First-principles data

When a surface Al atom (bonded to 3 N, and to S of the adsorbate; 1.7 Å below the adsorbate-free surface's top heavy atom) beside intact adsorbed H2S on AlN(0001), with three F for every four top Al atoms (coverage 1.00 per nm²) is calculated with r2SCAN ΔSCF on r2SCAN+rVV10 geometries (remark: its lab check passed, but had no case like this; the slab has an unscreened polarization field; the slab's own field lowers the top's lines by roughly 0.55 eV against the substrate's; a bond of the surface opens), the ΔBE(Al 2p3/2) vs. the substrate peak is 0.14 eV and the Al 2p3/2 XPS shift due to initial-state effects, measured from the substrate's own peak is 0.08 eV.

We ran PBEsol ΔSCF on r2SCAN+rVV10 geometries on a surface Al atom (bonded to 4 O and F, and to F of the adsorbate; 3.2 Å below the adsorbate-free surface's top heavy atom) beside reacted F2 (split into 2 × F (on Al)) on am-Al<sub>2</sub>O<sub>3</sub> with a surface F concentration of 7.2 at./nm² (coverage 0.90 × 10¹⁴ cm⁻²) (remark: its lab check passed, but had no case like this; one small patch, and a learned potential made the glass; the surface is metastable, as it has a lower form; other products may be lower) and found that its ΔBE(Al 2p3/2) vs. the substrate peak is -0.26 eV.

We ran r2SCAN ΔSCF on r2SCAN+rVV10 geometries on an Al atom (in CH3AlCl; bonded to C and Cl, and to 2 O of the surface) of the adsorbed product of the step O-H* + AlMe2Cl → O-AlMeCl* + CH4 on hexagonal La<sub>2</sub>O<sub>3</sub>(0001) hydroxylated to 10.0 OH groups/nm² (coverage 0.83 × 10¹⁴ cm⁻²) (remark: not checked against measurements; one of several forms of this termination; the surface is metastable, as it has a lower form; the product may have lower forms; a little less sure, as it converged slowly) and found that its Al 2p3/2 photoelectron binding-energy shift ΔE<sub>b</sub>, taking Al bonded to 2 C and Cl in gaseous AlCl(CH3)2 as zero is -3.26 eV and its final-state (screening) contribution to the Al 2p3/2 core-level shift relative to Al bonded to 2 C and Cl in gaseous AlMe2Cl is -1.27 eV.